Computed values

| compound | space group | system | method | result |
|---|---|---|---|---|
| SnWMoS6 | Cm | sheet, 1 layer | rev-vdW-DF2 | CBM effective mass 0.70 m_e |
| hexagonal BiTi4N2S(11-20) surface | P-6m2 | film 4.8 angstroms in thickness | PET-OMAD-S (machine-learned potential) | surface energy σ 1.52 J m-2 |